Calculated properties

According to ωB97X-D3(BJ), the transition state of the gas-phase ligand exchange Rh(acac)(cod) + AlI3 → Rh(cod)I + Al(acac)I2 (singlet path, step 2 of 2; acac: acetylacetonate, cod: 1,5-cyclooctadiene) has an imaginary-mode wavenumber (magnitude) of 53 cm⁻¹, a length of the additional Rh-I bond between the two reactants of 3.09 angstrom, a Mayer bond order (MBO) of the additional Rh–I bond linking the reactants of 0.25 and a net Hirshfeld charge on the first reactant moiety of 0.17 e. According to HSE06 hybrid DFT, P on O's site in cubic Sc2O3 in Ia-3 (remark: not checked against measurements) has a most positive stable charge of 7 e. At the HSE06 on r²SCAN geometries level, an O atom (bonded to 2 Ga and 1 Zn; 2.70 Å from the defect) at an O vacancy holding one H (charge +1; as H on metal; the missing O was bonded to 1 Ga and 3 Zn; nearest metals Zn at 1.6 Å, Ga at 2.3 Å, Zn at 2.5 Å, Ga at 3.0 Å and Zn at 3.2 Å) in amorphous mixed oxide of indium, gallium and zinc in the atomic proportions 1:3:6 (remark: such values missed their lab check; a learned potential made the glass) shows a ¹⁷O QCC (C_Q) of 6.36 MHz. At the rev-vdW-DF2 level, the band of the symmetric C-H stretch of CH2 bonded to N and Ru (mixed with the symmetric C-H stretch of CH3 bonded to N; one mode per cell) at the reacting site after the step NMe2* → MeN=CH2* + H* (earlier: NMe2 is adsorbed alone) on bare ruthenium (0001) substrate (1.0 nm² surface cell) (remark: such values missed their lab check in r2SCAN+rVV10; the product may have lower forms) shows a harmonic normal-mode frequency of 2860 cm⁻¹.